DFT results

the RPA on the bulk modulus (on r²SCAN's orbitals) run on ZnIrRh2MgY (Cm) finished: B0 (RPA) = 151 GPa
r²SCAN run on AlLuB2O6 (C2/c) finished: shear modulus of elasticity = 151 GPa, Young's modulus E = 373 GPa
r²SCANh run on TiP2TeSe5 (Cc) finished: total magnetic moment per atom = 0.0 μB/atom
r²SCAN+rVV10 run on Cr4Pd (I4/m), (100) surface finished: surface energy = 2.2 J m⁻²